Simulation summary

At the r2SCAN ΔSCF on r2SCAN+rVV10 geometries level, an O atom (bonded to Ru, and to Si of the surface; one of 2 alike) of intact adsorbed RuO4 on Cl-terminated Si(100)-(2×1) (one Cl per dimer atom) (coverage 0.85 per nm²) (remark: not checked against measurements; at best metastable, as a reacted form is lower; a bond of the surface opens) shows an initial-state part of the O 1s shift (relative to O bonded to Ru in gaseous RuO4) of -1.16 eV. At the r2SCAN ΔSCF on r2SCAN+rVV10 geometries level, a surface O atom (bonded to 3 La, and to Hf of the adsorbate; 0.5 Å above the adsorbate-free surface's top heavy atom) beside the adsorbed product of the step Hf(NMe2)4 → Hf(NMe2)3* + NMe2* on hexagonal La₂O₃ with a bare (0001) surface (coverage 0.83 per nm²) (remark: its lab check passed, but had no case like this; the substrate's O line converged slowly; the product may have lower forms) shows an initial-state part of the O 1s shift (relative to the substrate's own line) of 0.10 eV. At the r2SCAN ΔSCF level, a complex of a C-for-O substitution and a B-for-Si substitution in low quartz (O₂Si) (charge +1, atom: O with 1 C at 1.28 Å and 1 Si at 1.76 Å, 1.3 Å from the defect) (remark: such values missed their lab check) shows an initial-state part of the O 1s shift (relative to the perfect crystal) of 3.92 eV. At the PBEsol ΔSCF on HSE06 geometries level, an O atom (bonded to 2 Ga at 1.81 to 1.82 Å with an angle of 112°; 1.8 Å from the defect's centre; 3.9 Å into the amorphous InGaZnO4 from the interface) at a Ga vacancy with added H (charge +1; spin moment 1 μB; 2.8 Å into the amorphous InGaZnO4 from the interface) in a stack of amorphous SiO2 on amorphous InGaZnO4 (remark: atoms' shifts narrowly missed their lab check; one small model of the interface; includes a wider rearrangement of the stack) shows an initial-state part of the O 1s shift (relative to the mean line inside the amorphous InGaZnO4 without the defect) of -0.49 eV and a final-state (screening) part of the O 1s shift (relative to the mean line inside the amorphous InGaZnO4 without the defect) of 0.18 eV. At the r2SCAN ΔSCF on r2SCAN+rVV10 geometries level, a surface O atom (bonded to Zn, and to W of the adsorbate; 0.5 Å above the adsorbate-free surface's top heavy atom) beside the adsorbed product of the step O-H* + WF6 → O-WF5* + HF on hydroxylated wurtzite ZnO(0001) (5.6 bridging OH/nm²) (coverage 0.92 per nm²) (remark: its lab check passed, but had no case like this; the slab has an unscreened polarization field; the slab's own field lowers the top's lines by roughly 0.2 eV against the substrate's; the product may have lower forms) shows an initial-state part of the O 1s shift (relative to the substrate's own line) of 0.25 eV. At the PBEsol ΔSCF on HSE06 geometries level, an O atom (bonded to 3 Al at 1.75 to 1.89 Å; 5.3 Å from the defect's centre; 3.4 Å into the amorphous Al2O3 from the interface at the Ga face (0001) of Al0.25Ga0.75N) at an O vacancy (charge +1; spin moment 1 μB; 4.8 Å into the amorphous Al2O3 from the interface at the Ga face (0001) of Al0.25Ga0.75N) in a stack of Al₂O₃/Al₀.₂₅Ga₀.₇₅N(0001) (remark: atoms' shifts narrowly missed their lab check; one small model of the interface; the glass has partly ordered; atoms move off their sites) shows an initial-state part of the O 1s shift (relative to the mean line inside the amorphous Al2O3 without the defect) of 0.23 eV and a final-state (screening) part of the O 1s shift (relative to the mean line inside the amorphous Al2O3 without the defect) of 0.02 eV. At the PBEsol ΔSCF on HSE06 geometries level, an O atom (bonded to 1 Si at 1.64 Å and 2 Hf at 2.15 to 2.28 Å; 2.3 Å from the defect's centre; 1.2 Å into the amorphous HfO2 from the interface) at an O vacancy (charge +1; spin moment 1 μB; 2.7 Å into the amorphous HfO2 from the interface) in a stack of bilayer of a-HfO₂ on top of a-SiO₂ (remark: atoms' shifts narrowly missed their lab check; one small model of the interface; includes a wider rearrangement of the stack) shows an initial-state part of the O 1s shift (relative to the same atom without the defect) of 0.90 eV and a final-state (screening) part of the O 1s shift (relative to the same atom without the defect) of -0.20 eV. At the r2SCAN ΔSCF on r2SCAN+rVV10 geometries level, an O atom (bonded to Mo, and to Mg of the surface; O-Mo 1.72 Å, O-surface Mg 2.13 Å) of intact adsorbed MoO2Cl2 on bare MgO(100) surface (coverage 0.71 per nm²) (remark: its lab check passed, but had no case like this; a bond of the surface opens) shows an initial-state part of the O 1s shift (relative to the substrate's own line) of 2.45 eV. At the PBEsol ΔSCF on HSE06 geometries level, an O atom (bonded to 2 Si at 1.63 to 1.66 Å with an angle of 140°; 3.9 Å from the defect's centre; 0.8 Å into the amorphous SiO2 from the interface) at a Si dangling bond (backed by three Si, a centre of the Pb family) (charge 0; spin moment 1 μB; 0.9 Å into the Si from the interface) in a stack of SiO2 on Si(111) (remark: atoms' shifts narrowly missed their lab check; one small model of the interface) shows an initial-state part of the O 1s shift (relative to the mean line inside the amorphous SiO2 without the defect) of 0.11 eV and a final-state (screening) part of the O 1s shift (relative to the mean line inside the amorphous SiO2 without the defect) of -1.18 eV. At the r2SCAN ΔSCF on r2SCAN+rVV10 geometries level, an O atom (bonded to O and Si of the surface) of reacted atomic O (turned into HO2 (with OH from the slab, on Si)) on 4H-SiC(0001) surface with one OH bonded to each topmost Si atom (coverage 1.02 per nm²) (remark: not checked against measurements; an idealized termination; other products may be lower) shows an initial-state part of the O 1s shift (relative to O bonded to 2 H in gaseous H2O) of 1.31 eV. According to r2SCAN ΔSCF on r2SCAN+rVV10 geometries, an O atom (bonded to O and Al of the surface) of adsorbed atomic O on F-terminated amorphous Al₂O₃ (7.2 F nm⁻²) (coverage 0.90 per nm²) (remark: not checked against measurements; one small patch, and a learned potential made the glass; the surface is metastable, as it has a lower form; a bond of the surface opens) has an initial-state part of the O 1s shift (relative to O bonded to 2 H in gaseous H2O) of 1.82 eV. At the PBEsol ΔSCF on HSE06 geometries level, an O atom (bonded to 3 Hf at 2.03 to 2.24 Å; 1.8 Å from the defect's centre; 2.5 Å into the amorphous HfO2 from the interface) at an O vacancy (charge +1; spin moment 1 μB; 4.1 Å into the amorphous HfO2 from the interface) in a stack of amorphous HfO2 on amorphous Al2O3 (remark: atoms' shifts narrowly missed their lab check; one small model of the interface; includes a wider rearrangement of the stack) shows an initial-state part of the O 1s shift (relative to the same atom without the defect) of 0.39 eV and a final-state (screening) part of the O 1s shift (relative to the same atom without the defect) of -0.06 eV. At the r2SCAN ΔSCF on r2SCAN+rVV10 geometries level, an O atom (in CO; bonded to C) of reacted Mo(CO)6 (split into C5MoO5 (on Ge) and CO (on Ge)) on bare Ge(100), with buckled dimers (p(2×2)) (coverage 0.78 per nm²) (remark: not checked against measurements; other products may be lower) shows an initial-state part of the O 1s shift (relative to O bonded to C in gaseous hexacarbonylmolybdenum) of 1.05 eV. At the r2SCAN ΔSCF on r2SCAN+rVV10 geometries level, an O atom (bonded to S) of intact adsorbed MeSO3H on bare TiN(100) surface (coverage 0.86 per nm²) (remark: not checked against measurements; at best metastable, as a reacted form is lower) shows an initial-state part of the O 1s shift (relative to O bonded to S in gaseous MeSO3H, after adding the adsorbate-free surface's work function) of 0.84 eV. According to r2SCAN ΔSCF on r2SCAN+rVV10 geometries, an O atom (in C6H18N3O3Zr; bonded to 2 O) of the adsorbed product of the step O-Zr(NMe2)3* + O3 → O-Zr(NMe2)2(NMeCH2-OOOH)* (earlier: Zr(NMe2)4 binds at O-H and loses NMe2 as HNMe2) on hydroxylated monoclinic ZrO₂ (1̄11) facet with 4.5 μ-OH groups per nm² (coverage 0.75 per nm²) (remark: its lab check passed, but had no case like this; the product may have lower forms) has an initial-state part of the O 1s shift (relative to the substrate's own line) of 4.44 eV. According to r2SCAN ΔSCF on r2SCAN+rVV10 geometries, an O atom (in CHOS; bonded to C) of reacted COS (turned into CHOS (with H from the slab, on Ru)) on 1 ML H(fcc)/Ru(0001) (coverage 0.99 per nm²) (remark: not checked against measurements; other products may be lower) has an initial-state part of the O 1s shift (relative to O bonded to C in gaseous COS, after adding the adsorbate-free surface's work function) of -0.66 eV.